DFT-PBEsol predicts that triclinic ordered CdBe₂Se₁.₅S₁.₅ (space group P1) (remark: doubtful) has an electron band mass of 0.42 mₑ. DFT-HSE06 predicts that tetragonal BiCu₂NdO₂Se₂ (space group P4mm) has an electron band mass of 0.22 mₑ. vdW-DF3-opt2 gives tetragonal BaFScSn (space group P4/nmm) (remark: doubtful) an electron band mass of 2.50 mₑ. AM05 gives monoclinic ordered Hf₀.₂₅Zr₀.₇₅O₂ (space group C2/m) (on the lattice of HfTi3O8) (remark: doubtful: a control may not isolate what it is meant to, or may not be quite as described) an electron band mass of 0.64 mₑ. DFT-r2SCAN predicts that trigonal Br₂Fr₃H (space group P-3m1) has an electron band mass of 0.44 mₑ. DFT-r2SCAN gives rhombohedral Bi₂CdK₂Rb₂ (space group R-3m) an electron band mass of 0.20 mₑ. DFT (LDA) predicts that triclinic ordered AgAlS₀.₅Te₁.₅ (space group P1) (P1 order with 42% unlike pairs) has an electron band mass of 0.12 mₑ. AK13 predicts that ZnAc2O4 (space group I4/mmm) has an electron band mass of 0.61 mₑ.